First-principles data

Ge(110) with a single hydrogen atom chemisorbed on each first-layer germanium atom, etch step (*Ge)(*GeH)Ge(OH)2 + H2O(g) + NH3(g) → (*Ge)Ge(OH)3 + *GeH2 + NH3(g) (H2O breaking the Ge-Ge chain bond, with NH3 as the proton's relay; once the site has reacted with 1 H2O), 1.36 nm² slab model / r2SCAN+rVV10 / Ge-O distance at the transition state (a bond that the reaction forms): 1.83 Å / N-H distance at the transition state (a bond that the reaction forms): 1.03 Å / Ge-H distance at the transition state (a bond that the reaction forms): 1.76 Å / O-H distance at the transition state (a bond that the reaction breaks): 1.87 Å / N-H distance at the transition state (a bond that the reaction breaks): 1.39 Å / Ge-Ge distance at the transition state (a bond that the reaction breaks): 3.91 Å